## a-SiO2 with a surface OH coverage of 4.1 per nm², reaction O-H* + RuCp2 → O-Ru(C5H5)* + CpH (RuCp2 = bis(cyclopentadienyl)ruthenium) at a full inhibitor layer of butylphosphonic acid (bound by BuPO3H2 + OH* → PC4H10O3* + H2O; 3.4 per nm²), surface cell area 1.45 nm²
HSE06-D3(BJ)//r2SCAN+rVV10 results
remark: not checked against measurements; a structure isn't fully relaxed; from a constrained structure, not a true saddle; one patch of a glass that a learned potential made; the slab has a lower form
apparent barrier (transition state vs. separated reactants): 6.37 eV
ΔE‡ (from the adsorbed state): 7.17 eV
increase in TS energy caused by the inhibitor, relative to the uninhibited surface, each at its best site: 5.60 eV

## a-Al2O3 with a surface OH coverage of 7.2 per nm², reaction O-H* + SiMe2(nOct)(NMe2) → O-SiMe2(nOct)* + HNMe2 (SiMe2(nOct)(NMe2) = (dimethylamino)dimethyl(octyl)silane), surface cell area 2.22 nm²
optB88-vdW//r2SCAN+rVV10 results
remark: r2SCAN+rVV10 missed its lab check on barriers; a lower path may exist; one patch of a glass that a learned potential made; the slab has a lower form
apparent barrier (transition state vs. separated reactants): -0.79 eV

## amorphous Si3N4 with 4.3 NH2 and 4.3 NH per nm², reaction RuO4 → RuO4* (in which the surface's Si-N bond parts) at a full inhibitor layer of octylphosphonic acid (bound by OctPO3H2 + NH2* → PC8H18O3* + NH3; 4.3 per nm²), less one molecule per cell,, 1.16 nm² cell
r2SCAN+rVV10 results
remark: not checked against measurements; a structure isn't fully relaxed; from a constrained structure, not a true saddle; its edge-sharing tetrahedra may be unusually reactive; its electronic state is in doubt; one patch of a glass that a learned potential made; other bonds change too; the reference layer relaxed to a lower form; the slab has a lower form
apparent barrier (transition state vs. separated reactants): 5.08 eV
ΔE‡ (from the adsorbed state): 5.49 eV
increase in TS energy caused by the inhibitor, relative to the uninhibited surface, each at its best site: 4.68 eV

## bare W(110) slab, reaction ZrCl4 → ZrCl3* + Cl* at a full inhibitor layer of aniline (bound by aniline → C6H6N* + ½ H2; 2.0 per nm²), less one molecule per cell,, surface cell area 1.48 nm²
optB88-vdW//r2SCAN+rVV10 results
remark: not checked against measurements
apparent barrier (transition state vs. separated reactants): -3.18 eV
ΔE‡ (from the adsorbed state): 0.27 eV
ΔE, separated reactants → adsorbed products: -3.17 eV

## bare Ru(0001) slab, reaction Ru(tmm)(CO)3 → Ru(tmm)(CO)2* + CO* (Ru(tmm)(CO)3 = tricarbonyl(trimethylenemethane)ruthenium) at a full inhibitor layer of bis(dimethylamino)dimethylsilane (bound by SiMe2(NMe2)2 → SiC6H17N2* + ½ H2; 1.9 per nm²), less one molecule per cell,, surface cell area 1.57 nm²
rev-vdW-DF2//r2SCAN+rVV10 results
remark: not checked against measurements; from a constrained structure, not a true saddle
apparent barrier (transition state vs. separated reactants): -2.70 eV
ΔE‡ (from the adsorbed state): 0.05 eV
increase in TS energy caused by the inhibitor, relative to the uninhibited surface, each at its best site: 0.64 eV